DFT results

Crystal & Symmetry & Theory & Remark & Formation energy [eV/atom] \\
\hline
mercury zinc selenide HgZn2Se3 & Cc & BEEF-vdW & - & -0.50 \\
lanthanum platinum phosphide LaPt3P & P4mm & HSE06 hybrid DFT & - & -1.20 \\
zirconium lead platinum sulfide ZrPbPtS6 & P3m1 & r2SCAN+rVV10 & - & -0.83 \\
lead gallium aluminum selenide PbGaAlSe4 & P4/nbm & DFT (PBEsol) & - & -0.67 \\
ZrCu2SiGe & Cmcm & DFT (PBEsol) & doubtful: it relaxed to a cell whose proportions differ from the given one's by over 8% & -0.45 \\
intermetallic Pd2Pt2Al & C2/m & DFT (PBEsol) & - & -0.51 \\
intermetallic SrCaSn & F-43m & r2SCAN meta-GGA & - & -0.74 \\
Hf2Au2CuZnAl2 & P-4m2 & r2SCAN+SOC & doubtful: it includes the strain energy of another functional's geometry & -0.38 \\
intermetallic AlSc2Zr & P4/mmm & HSE06 hybrid DFT & doubtful: it includes the strain energy of another functional's geometry & -0.27 \\
Mg2Cd2Zn2Te5Se & Pm & r2SCAN meta-GGA & - & -0.77 \\
cobalt gallium germanide CoGaGe & F-43m & DFT (PBEsol) & - & -0.21 \\
intermetallic VAg & Pmma & HSE06 hybrid DFT & doubtful: it includes the strain energy of another functional's geometry & 0.51 \\
GaAl2P2As & Imm2 & PET-OMAD-S+D3(BJ) (machine-learned potential) & - & -0.42 \\
lead strontium sulfide Pb2SrS3 & Immm & DFT (PBEsol) & - & -1.11 \\
MgPt4PdSb & P4/mmm & DFT-LDA & - & -0.47 \\
Cs2SiCl6 & Fm-3m & HSE06 hybrid DFT & - & -1.65 \\
WNbSi2 & P4mm & PET-OMAD-S (machine-learned potential) & - & -0.36 \\
thallium indium bismuth oxide TlInBi2O8 & C2/m & DFT (PBEsol) & - & -0.77 \\
LiRbK2OI2 & I4mm & r2SCAN meta-GGA & - & -1.57 \\
In3Ge2Bi2 & C2/m & DFT-LDA & - & 0.11 \\
intermetallic LiHfIrSn & F-43m & mBEEF & - & -0.87 \\
chromium zinc silicide Cr6ZnSi & P4/mmm & r2SCAN meta-GGA & doubtful & -0.01 \\
NaGaO2 & I-42d & DFT (PBEsol) & - & -1.90 \\
zirconium tin oxide ZrSn3O8 & Pmmm & r2SCAN+D3(BJ) & - & -2.36 \\